Computed values

Task: estimate the DFT-HSE06 result for Ba₂AlTaO₆ (barium aluminum tantalate) in Fm-3m.
Answer: theoretical least direct gap 5.18 eV and theoretical band gap with spin-orbit coupling 5.08 eV